Compound	System	Method	Remark	Result
silicon (100)-(2×1) whose dimers each hold one OH and one hydrogen, with all OH on the same side of the row	etch step (*Si)2(*SiH)Si(OH) + HCl(g) → (*Si)2SiCl(OH) + *SiH2 (HCl breaking the Si-Si dimer bond), 1.18 nm² cell	HSE06-D3(BJ)//r2SCAN+rVV10	r2SCAN+rVV10 missed its lab check on barriers	barrier height measured from the adsorbed state 1.14 eV; TS energy relative to separated reactants 0.62 eV; barrier height for the reverse reaction 1.54 eV
clean Mo(110)	reaction Et2S → C2H5S* + C2H5* (Et2S = diethyl sulfide), 1.12 nm² cell	optB88-vdW//r2SCAN+rVV10	r2SCAN+rVV10 missed its lab check on barriers	barrier height measured from the adsorbed state 0.80 eV; TS energy relative to separated reactants -1.30 eV
clean Ru(0001)	reaction CoCp2 → C10H9Co* + H* (by C-H scission; CoCp2 = bis(cyclopentadienyl)cobalt), 1.01 nm² cell	rev-vdW-DF2//r2SCAN+rVV10	r2SCAN+rVV10 missed its lab check on barriers	barrier height measured from the adsorbed state 0.22 eV; TS energy relative to separated reactants -1.44 eV
amorphous SiO2 with 4.1 OH/nm²	reaction O-H* + SiH3Cl → O-SiH3* + HCl, 1.45 nm² cell	r2SCAN+rVV10	this method missed its lab check on barriers; one patch of a glass that a learned potential made; the adsorbed and transition states count from slightly different forms of the surface; the reference surface relaxed to a lower form; the slab has a lower form	barrier height measured from the adsorbed state 0.95 eV
hydroxylated (0001) surface of α-Al2O3 with a bridging OH density of 15.3 nm⁻²	reaction O-SiMe3* + H2O → O-H* + SiMe3(OH) (inhibitor's displacement; following O-H* + SiMe3(NMe2) → O-SiMe3* + HNMe2; the grafted Si is bonded to one O of the surface), 1.37 nm² cell	rev-vdW-DF2//r2SCAN+rVV10	not checked against measurements; other bonds change too; the saddle covers only part of the step	ΔE‡ (from the adsorbed state) 1.94 eV; transition state energy with respect to the isolated reactants 1.33 eV; reverse reaction barrier relative to the adsorbed product state 2.06 eV
Si0.5Ge0.5(100)-(2×1), with one F on each dimer atom	etch step F(g) → F (on its neighbour Ge), with none of the surface's bonds parted (the first reaction of F• near the Ge-Ge back bond of (*Ge)GeF3; once the site has reacted with 2 F2), 1.22 nm² cell	HSE06-D3(BJ)//r2SCAN+rVV10	this method missed its lab check on barriers; a barrierless path may exist; a lower path may exist; another bond may react more easily; its electronic state is in doubt; one random arrangement of the alloy; semilocal DFT tends to lower or remove radicals' barriers; the etchant has already bound at the start; the saddle may be that of another motion	activation energy from the initial state 0.89 eV; TS energy relative to separated reactants -2.32 eV
otherwise hydrogen-covered silicon (001)-(2×1) surface	reaction Ge2H6(g) → GeH3* + GeH3* (dissociative adsorption; GeH3 goes to the Si atom and GeH3 to the C atom) at the two atoms of one dimer (bare Si and bare C), 2.36 nm² cell	RPBE//r2SCAN+rVV10	r2SCAN+rVV10 missed its lab check on barriers	ΔE‡ (from the adsorbed state) 0.74 eV; transition state energy with respect to the isolated reactants 0.94 eV; effective energy barrier (largest climb from any state to any later state on the path) 0.94 eV
pristine TiN(100)	reaction Zr(NMe2)4 → Zr(NMe2)3* + NMe2* (Zr(NMe2)4 = tetrakis(dimethylamido)zirconium), 1.16 nm² cell	rev-vdW-DF2//r2SCAN+rVV10	r2SCAN+rVV10 missed its lab check on barriers; crowded by its periodic images	barrier height measured from the adsorbed state 1.15 eV; TS energy relative to separated reactants -1.51 eV
β-Si3N4 (0001), clean surface	etch step CF4(g) → CF2 (on 1 N) + 2 F (each on 1 Si) (CF4 breaking its C-F bond), 1.50 nm² cell	RPBE//r2SCAN+rVV10	not checked against measurements; the surface is metastable, as it has a lower form	barrier height measured from the adsorbed state 0.41 eV; TS energy relative to separated reactants 0.73 eV; barrier height for the reverse reaction 4.45 eV; overall activation barrier (maximum energy increase from any state to a subsequent one) 0.73 eV
amorphous HfO2 with 6.7 OH per nm²	reaction OH* + FC6H4NH2 → C6H5FN* + H2O, 1.19 nm² cell	optB88-vdW//r2SCAN+rVV10	r2SCAN+rVV10 missed its lab check on barriers; a lower path may exist; one patch of a glass that a learned potential made	barrier height measured from the adsorbed state 1.05 eV; TS energy relative to separated reactants -0.38 eV